First-principles data

Within DFT-PBEsol, La<sub>2</sub>Mn<sub>5</sub>B<sub>4</sub> (Fmmm) is found to have a formation energy of -0.2 eV per atom.
Mg<sub>2</sub>Cd<sub>3</sub>ZnS<sub>6</sub> (P3m1) was studied in DFT (LDA), where its computed widest gap near the Fermi level equals 1.572 eV and its computed gap between filled and empty levels equals 1.572 eV.
Within DFT-PBEsol, the (001) surface of Zn2ZrGe2 (Cmcm) (3.8 Å film) is found to have a work function of 4.4 eV.
Within AM05, a (11-20) slab of LaZnSi (P-6m2) (film 10.4 angstroms in thickness) is found to have a work function of 2.9 eV.